First-principles data

Cu on a Ru site at the Σ9 (221)[1-10] symmetric tilt grain boundary of CsCl-structured RuAl, solute at the most compressed Ru site of the GB, 1 atom per 0.80 nm² by r²SCAN (remark: not checked against measurements) -> energy of the segregated solute minus that of the solute on a substitutional site in bulk RuAl 0.09 eV
Si substituting for Ru at the coincidence interface of RuAl(110) with Ti-terminated TiN(111), one solute atom per 1.64 nm², matched at 13:21 surface cells, rotated by 11.3°, TiN strained by 1.7% and -1.2% by RPBE (remark: not checked against measurements; an idealized interface, with no sites tried inside the TiN) -> ΔE_seg for the lowest-energy segregation site, bulk RuAl substitutional reference (negative = attractive) -0.51 eV
Ru substituting for Al at the metastable form of the coincidence interface of RuAl(110) with O-terminated α-quartz SiO2(0001), 1 antisite/1.26 nm², 10:6 surface-cell match, twist angle 0°, strain in SiO2 of 1.1% and -1% by RPBE (remark: not checked against measurements; an idealized interface, with no sites tried inside the SiO2; the partner has distorted; the clean interface may be only metastable; the host has moments that may be an artifact; the interface was relaxed in a higher electronic state) -> ΔE_seg for the lowest-energy segregation site, bulk RuAl substitutional reference (negative = attractive) -0.62 eV